Simulation summary

- GaAlGe2O7 (Cc): PBEsol energy of mixing ΔE_mix (reference states: Al2Ge2O7 and Ga2Ge2O7, both in space group C2/c) 1.113 meV/atom